Calculated properties

Ga2 Ge1 S1 (space group I-42d), (110)-oriented surface, 7.9 Å film | PBEsol+D3 | E_vac − E_CBM: 3.84 eV